Calculated properties

Q: What does PBE0 give for Ba on Hf's site next to Nb on Hf's site in monoclinic HfO2 in P21/c (remark: the host may rearrange around Ba_Hf–Nb_Hf(+1); the host may rearrange around Ba_Hf(0))?
A: The Eb ((Ba_Hf-Nb_Hf) (q = +1) from Ba_Hf (q = 0) + Nb_Hf (q = +1), > 0 is attractive) is 0.39 eV.